First-principles data

Calculations on Mg2 Ni1 O3 (C2/m) with r2SCAN+U yield an energy of formation of -2.45 eV per atom.
Calculations on In3 Pt1 Rh2 (Immm) with DFT (r2SCAN) yield a shear modulus of 61 GPa and a Young's modulus of 164 GPa.
With r2SCAN+rVV10, we obtain for K1 O5 Te1 V1 (P2_1/c) an energy of formation of -2.04 eV per atom.
Calculations on In2Se3 (I41/amd) with r2SCAN+rVV10 yield an energy of formation of -0.67 eV per atom. As measured, In2Se3 (phase not stated) has a formation enthalpy of -82 kcal/mol (298 K).